Calculated properties

Formula & Symmetry & Functional & a-axis length [angstrom] & Unit cell dimension b [angstrom] & Cell length c [angstrom] \\
\hline
BaPbZr₂O₆ & Amm2 & PBEsol & 8.317 & 5.881 & 5.952 \\